{"formula": "bare Ru(0001) surface", "case": "surface Ru atom (bonded to H and 9 Ru; level with the adsorbate-free surface's top heavy atom; one of 2 alike) beside the adsorbed product of the step NMe2* → MeN=CH2* + H* (earlier: NMe2 is adsorbed alone), adsorption density 0.99 nm⁻²", "xc": "RPBE ΔSCF on r²SCAN+rVV10 geometries", "remark": "its lab check passed, but had no case like this; the product may have lower forms", "binding energy E_b of the ruthenium 3d5/2 level with respect to the Fermi energy after calibration to one experimental line [eV]": 279.69, "Ru 3d5/2 relative binding energy (substrate line set to zero) [eV]": -0.31}
{"formula": "clean RuAl(110) slab", "case": "surface Ru atom (bonded to 6 Al and 4 Ru, and to Cl of the adsorbate; 0.1 Å above the adsorbate-free surface's top heavy atom; one of 4 alike) beside reacted Cl2 (split into 2 × Cl (on Al and Ru)), adsorption density 1.00 nm⁻²", "xc": "r²SCAN ΔSCF on r²SCAN+rVV10 geometries", "remark": "its lab check passed, but had no case like this; its calibration, in a metal, may not carry over; other products may be lower", "binding energy E_b of the ruthenium 3d5/2 level with respect to the Fermi energy after calibration to one experimental line [eV]": 278.66}
{"formula": "Ir(111), with a quarter layer of O in fcc hollows (2×2)", "case": "Ru atom (in C10H9Ru; bonded to 10 C) of the adsorbed product of the step RuCp2 → C10H9Ru* + H* (RuCp2 dissociates at a C-H bond of a ring), coverage 0.98 per nm²", "xc": "r²SCAN ΔSCF on r²SCAN+rVV10 geometries", "remark": "its lab check passed, but had no case like this; its calibration, in a metal, may not carry over; the product may have lower forms; less sure for a transition metal in a compound", "binding energy E_b of the ruthenium 3d5/2 level with respect to the Fermi energy after calibration to one experimental line [eV]": 279.88}